Calculated properties

- migration of Ru along a Σ3 [1$\bar{1}$0](112) symmetric tilt grain boundary in fcc-Cu: RPBE (remark: the same calculation in r2SCAN missed its lab check) segregation energy from its most stable site in bulk Cu (negative if bound) -0.04 eV